DFT results

| Compound | Symmetry | Case | Functional | Remark | Result |
|---|---|---|---|---|---|
| ZrNiSi | I4/mmm | (001) surface, 12.9 Å film | rMS-RPBEl | - | DOS near EF (about ±0.2 eV) 0.606 states/eV per atom |
| LiO₂ | #61 | (001) facet, 11.0 Å thin film | vdW-DF-cx | doubtful: it includes the strain energy of another functional's geometry | surface energy 0.45 J/m2 |
| La₂GaN₃ | #15 | (001) facet, 5.9 Å thin film | DFT-r2SCAN | - | surface energy 1.39 J/m2 |
| Zr₂Co₂Au | #127 | (100) facet, 6.9 Å thin film | HSE03 | doubtful: it includes the strain energy of another functional's geometry | surface energy 2.00 J/m2 |
| La₂GaAl₂Ge | #187 | (112̄0) facet, 8.6 Å thin film | DFT-HSE06 | - | DOS near EF (about ±0.2 eV) 0.557 states/eV per atom |
| ordered Mg₀.₃₇₅Zn₀.₆₂₅Se₀.₅Te₀.₅ | #6 | Sb substitutional on Te (Sb_Te) (site 3 of 4), 1 in every 8 substituted | DFT-HSE06 | doubtful: it includes the strain energy of another functional's geometry | ΔE_sub 2.20 eV |
| Pd₂₀Te₇ | #148 | Mo substitutional on Pd (Mo_Pd) (site 1 of 4), 1 in every 20 substituted | DFT-PBEsol | - | DOS near EF (about ±0.4 eV) 0.519 states/eV per atom |
| ordered InTe₀.₂₅Se₀.₃₇₅S₀.₃₇₅ | #8 | - | SevenNet-l3i5+D3(BJ) (machine-learned potential) | - | Hill shear modulus 9.89 GPa; modulus of elasticity (Hill average) 26.22 GPa; isotropic Poisson ratio (VRH) 0.326 |
| Y6Zn5Sn | C2/m | - | DFT-r2SCAN | - | unit-cell edge length a 8.813 Å; b-axis length 15.30 Å; unit-cell edge length c 5.089 Å |
| Cs₂LiYI₆ | #225 | neutral Y-site vacancy (V_Y), 40-atom simulation cell | DFT-HSE06 | doubtful | net spin magnetization integrated over the cell 3 μB; max. atomic spin moment ms 0.270 μB |
| ordered Cd₀.₅Zn₀.₅SnAs₂ | #82 | - | PET-MAD-S 1.6 (machine-learned potential) | - | bulk modulus 56 GPa |
| NiCl₂ | #186 | ultrathin sheet, 1-layer-thick film | DFT (LDA) | - | electron affinity χ 5.86 eV |